Calculated properties

We ran r2SCAN-L on zinc-blende BeSe (F-43m) (+2.25% shear strain between [001] and [110]) and found that its energy relative to the unstrained structure is 1.839 meV atom⁻¹ and its shearing stress (τ) is 1.528 GPa. When FePdCu2 (P4mm) (+2% uniaxial strain along [100]) is calculated with MACE-MPA-0 (machine-learned potential), the energy relative to the unstrained structure is 2.193 meV atom⁻¹ and the uniaxial normal stress (compression negative) is 2.594 GPa. When ordered Al0.75In0.25Se (Pm-3m) (-0.8% uniaxial strain along [110]) is calculated with r2SCAN, the energy relative to the unstrained structure is 0.268 meV atom⁻¹ and the uniaxial normal stress (compression negative) is -0.482 GPa. We ran LDA on CaO6Pb2Pt (Cmmm) (+3% uniaxial strain along [100]) and found that its energy relative to the unstrained structure is 6.215 meV atom⁻¹ and its uniaxial normal stress (compression negative) is 4.739 GPa.